At the DFT-PBEsol level, a (001) slab of strontium sulfide SrS (with a thickness of about 15 Å) shows a cell length a of 4.225 Å, an average distance from each atom to its closest neighbor of 2.962 Å and a height difference Δz between the highest and lowest atoms of 11.96 Å. According to DFT (r2SCAN), the Cu-In compound CuIn (I4/m) has a cell length a of 9.396 Å, a c of 3.458 Å, a density of 7.762 g/cm^3, an average distance from each atom to its closest neighbor of 2.594 Å and a shortest interatomic distance of 2.501 Å. According to hybrid DFT (HSE06), MgPbS2 (R-3m) has a cell length a of 3.925 Å, a c of 19.74 Å, a density of 5.591 g/cm^3, an average distance from each atom to its closest neighbor of 2.735 Å and a shortest interatomic distance of 2.664 Å. According to r2SCAN+rVV10, CuF2MnO2 (Cmmm) has a cell length a of 6.014 Å, a unit cell dimension b of 7.561 Å, a c of 2.928 Å, a density of 4.701 g/cm^3, an average distance from each atom to its closest neighbor of 1.874 Å and an average bond length from Cu to its 4 closest atoms of 1.875 Å.